DFT results

Calculations on gaseous CH2Br (name: bromomethyl radical) with ωB97M-V//ωB97X-D3(BJ) yield a change in the cation's energy on relaxing from the neutral's geometry of -0.17 eV and a change in the anion's energy on relaxing from the neutral's geometry of -0.68 eV. With r²SCAN+rVV10//rev-vdW-DF2, we obtain for CCCCC on the silicon-terminated PtSi(011) surface, Miller index referred to axes b < a < c (remark: the same calculation in rev-vdW-DF2 missed its lab check) a formation energy (against CH4(g) and H2(g)) of 11.01 eV. With r²SCAN-D4//ωB97X-D3(BJ), we obtain for the homogeneous gas-phase addition reaction Rh(acac)(1,5-COD) + SiH2Cl2 → RhH(SiHCl2)(acac)(1,5-COD) (acac: acetylacetonate, cod: 1,5-cyclooctadiene) (remark: the same calculation in ωB97M-V missed its lab check on activation energies) an activation enthalpy at 298 K (from separated reactants, singlet path) of 1.5 kJ/mol. Calculations on one HF molecule on free-standing monolayer h-BN with a triangular nine-atom hole (six B and three N) whose 9 rim atoms each carry one H (permeation TS) with r²SCAN+rVV10 (remark: a lower path may be missing) yield a distance of its centre of mass from the sheet's mid-plane of 0.18 Å, a lateral distance of its centre of mass from the defect's centre of 0.45 Å, an acute angle between the line from the molecule's F to its H and the sheet's normal of 81 degrees, a Bader charge of the molecule of -0.02 e, a shortest distance from the molecule's F to the sheet's H of 2.29 Å and a shortest distance from the molecule's H to the sheet's H of 2.17 Å. Calculations on H in an interstitial position next to an O interstitial in low quartz (SiO2) (charge -1, atom: O with 2 Si at 1.58 to 1.72 Å, part of the defect) with HSE06 ΔSCF on r²SCAN geometries (remark: such values missed their lab check) yield a core-level O 1s binding-energy shift (relative to the perfect crystal) of -2.65 eV. Calculations on a surface Hf atom (bonded to 6 O, and to O of the adsorbate; 1.3 Å below the adsorbate-free surface's top heavy atom) beside intact adsorbed EtOH on bare m-HfO2(-111) surface (coverage 0.76 × 10¹⁴ cm⁻²) with r²SCAN ΔSCF on r²SCAN+rVV10 geometries (remark: its lab check passed, but had no case like this; less sure for a transition metal in a compound) yield a core-level Hf 4f7/2 binding-energy shift (relative to the substrate's own line) of 0.07 eV, an initial-state part of the Hf 4f7/2 shift (relative to the substrate's own line) of -0.03 eV and a final-state (screening) part of the Hf 4f7/2 shift (relative to the substrate's own line) of 0.10 eV. Calculations on oxygen vacancy in amorphous indium–gallium–zinc oxide (In:Ga:Zn atomic ratio 1:1:2) (162-atom model no. 3) with HSE06 (relaxed in HSE06) + transition-state theory with r²SCAN prefactors (remark: a learned potential made the glass; not checked against measurements) yield a log10 of the defect's diffusivity in cm²/s (charge +2, at 100 °C) of -20.5, a log10 of the defect's diffusivity in cm²/s (charge +2, at 200 °C) of -16.1, a log10 of the defect's diffusivity in cm²/s (charge +2, at 300 °C) of -13.3 and a log10 of the defect's diffusivity in cm²/s (charge +2, at 400 °C) of -11.4. Calculations on the etch step (*N)3Si(NH2) + HF(g) → (*N)3SiF + NH3(g) (HF replacing NH2) on amorphous Si3N4 with 4.3 NH2 and 4.3 NH per nm² (at the Si that starts bonded to N at 1.72, N at 1.75, N at 1.77 and N at 1.77 Å, whose 1.72 Å bond breaks, 1.16 nm² cell) with RPBE//r²SCAN+rVV10 (remark: not checked against measurements; one patch of a glass that a learned potential made; one site of one small amorphous model; the surface is metastable, as it has a lower form) yield an adsorption energy before reaction (negative if bound) of -0.65 eV. With B2GP-PLYP-D3(BJ)//ωB97X-D3(BJ), we obtain for the gas-phase dissociative electron attachment e⁻ + Mo(CNMe) → Mo + CNMe⁻ (as loosely held pieces) (CNMe: methyl isocyanide) (remark: not checked against measurements; a ground state's spin is unsure; spin-contaminated) a thermochemical threshold energy at 0 K of 0.80 eV. With r2SCAN, we obtain for substitutional Si next to a C interstitial in C [No. 227] (charge -2, Cs symmetry, local vibrational mode: the highest of 2, mainly a stretch of C-C) a harmonic wavenumber of 1867 cm-1, a harmonic wavenumber (¹³C in place of ¹²C at the defect's C) of 1826 cm-1 and a harmonic wavenumber (¹³C in place of ¹²C at a C 1.32 Å from the defect's C) of 1841 cm-1. Calculations on the gas-phase EI fragmentation pathway HOBr + e⁻ → OH + Br⁺ + 2e⁻ with B2GP-PLYP-D3(BJ)//ωB97X-D3(BJ) (remark: not checked against measurements) yield a thermochemical threshold energy at 0 K of 13.64 eV. Calculations on an Bi atom dissolved interstitially in amorphous Ti42C17N41 (geometry-optimized from the largest cavities, site average) with RPBE on r²SCAN geometries (remark: not checked against measurements; a learned potential made the glass; the glass settled further at some sites) yield a solution energy (against bulk Bi) of 1.93 eV. With ωB97M-V//PBE0-D3(BJ), we obtain for the gas-phase reaction SiH3(OSiMe3) → SiH2 + SiMe3(OH) (remark: not checked against measurements) an activation enthalpy at 298 K (one step) of 330.8 kJ/mol, a Gibbs energy of activation at 298 K and 1 bar (one step) of 331 kJ/mol, a Gibbs energy of activation at 500 K and 1 bar (one step) of 331 kJ/mol and a Gibbs energy of activation at 700 K and 1 bar (one step) of 329 kJ/mol. Calculations on an O atom (bonded to 3 In and 1 Zn at 1.97 to 2.28 Å) in amorphous In-Ga-Zn oxide (In:Ga:Zn = 5:1:3) (defect-free, quenched sample 4) with r²SCAN with semicore states (remark: such values missed their lab check; a learned potential made the glass) yield a quadrupole coupling C_Q of ¹⁷O of 2.30 MHz. With rev-vdW-DF2//r²SCAN+rVV10, we obtain for the reaction O-[C6H11]* + MoCl5 → O-MoCl4* + [C6H11]Cl at a full inhibitor layer of 3-hexyne (bound by hexyne + H* → C6H11*; 2.7 per nm²), less one molecule per cell, on amorphous TiO2 with 4.1 OH per nm² (1.46 nm² cell) (remark: not checked against measurements; one patch of a glass that a learned potential made) a reaction energy (from the separated reactants to the adsorbed products) of -1.29 eV. With PBEsol + Boltzmann transport with a constant relaxation time, we obtain for Li2Sb [No. 190] (at the r2SCAN equilibrium geometry) (remark: the same calculation in r2SCAN missed its lab check on Hall coefficients for a constant mean free path; a component's sign depends on the scattering that is assumed; may not be converged; so anisotropic that a polycrystal's value can lie far from the mean) an ordinary weak-field Hall coefficient at 295 K (negative if electron-like) (field along a) of 3.97 ×10⁻¹⁰ m³/C, an ordinary weak-field Hall coefficient at 295 K (negative if electron-like) (field along c) of 44.4 ×10⁻¹⁰ m³/C and an ordinary weak-field Hall coefficient at 295 K (negative if electron-like) (averaged over directions) of 17.4 ×10⁻¹⁰ m³/C. With PBEsol, we obtain for randomly placed Cl atoms on C sites in WC [P-6m2] (11.8 per 100 lattice sites, or 24% of the C sites) a density of 14.8 g/cm³ and a volume change from the perfect crystal with as many sites (uncertain by 0.5 points or more) of 10.0 %. With r²SCAN+rVV10, we obtain for non-polar orthorhombic (Pbcn) HfO2 with Al on 6.25% of the cation sites and compensating vacancies on 1.56% of the O sites, with the dopants filling adjacent cation planes in turn, normal to the polar phase's c axis (stress-free, Hf30Al2O63 cell) a mean Bader charge of Al of 2.59 e, a mean Bader charge of Hf of 2.74 e and a mean Bader charge of O of -1.39 e. With PBEsol ΔSCF on HSE06 geometries, we obtain for a Si atom (bonded to 1 H at 1.51 Å and 4 O at 1.71 to 1.74 Å; bonded to the added H; 3.2 Å into the amorphous SiO2 from the interface) at interstitial H (charge -1; 4.3 Å into the amorphous SiO2 from the interface) in a stack of SiO2/Si0.75Ge0.25(001) strained to Si (remark: atoms' shifts narrowly missed their lab check; one small model of the interface; the alloy is an ordered stand-in; the frozen core made Si's shifts 12% too large in test molecules; includes this model's interface dipole) a core-level Si 2p binding-energy shift (relative to the mean line inside the Si0.75Ge0.25 without the defect) of 2.02 eV, an initial-state part of the Si 2p shift (relative to the mean line inside the Si0.75Ge0.25 without the defect) of 0.06 eV and a final-state (screening) part of the Si 2p shift (relative to the mean line inside the Si0.75Ge0.25 without the defect) of 1.96 eV. Calculations on the aqueous cleavage of the Si-F bond of Si(OSiH3)(OH)2-F (a cluster model of fluorinated SiO2) by OH⁻ (extra explicit waters: 3, etchant: 1 M, mechanism: associative) with PBE0-D3(BJ)/SMD//B3LYP-D4 (remark: this method missed its lab check; the change with temperature is unreliable) yield a log10 of the Eyring rate per bond in s⁻¹ (80 °C, 1 mol/L of etchant) of 4.7. With r2SCAN, we obtain for W vacancy (V_W) in amorphous W2N (avg. over sites) (remark: not checked against measurements; a learned potential made the glass; sites were chosen for an easy hop of the host's atom) a formation energy (against bulk W) of 0.77 eV. With HSE06 on r²SCAN geometries, we obtain for a Ga atom (bonded to 4 O; 3.29 Å from the defect) at interstitial H (charge -1; as H on metal; nearest metals Ga at 1.6 Å, Ga at 2.6 Å, Ga at 3.1 Å, Ga at 3.2 Å and Ga at 3.3 Å) in a-In-Ga-O (cation ratio In:Ga = 1:5) (remark: such values missed their lab check; a learned potential made the glass; usually not the lowest form at this charge) a quadrupole coupling C_Q of ⁷¹Ga of -19.3 MHz. With rev-vdW-DF2, we obtain for the reaction IrCp(CO)2(g) + 29/4 O2(g) → Ir(s) + 7 CO2(g) + 5/2 H2O(g) (remark: this method missed its lab check, putting depositions too far uphill) an electronic reaction energy of -31.62 eV, a reaction free energy with each gas at 1 bar (200 °C) of -31.85 eV, a reaction free energy with each gas at 1 bar (300 °C) of -31.95 eV and a reaction free energy with each gas at 1 bar (400 °C) of -32.05 eV. With CCSD(T)//ωB97X-D3(BJ), we obtain for the gas-phase dissociative ionization e⁻ + GaMe(OAc) → Ga(OAc)⁺ + CH3 + 2 e⁻ (remark: not checked against measurements) a thermochemical threshold energy at 0 K of 10.04 eV.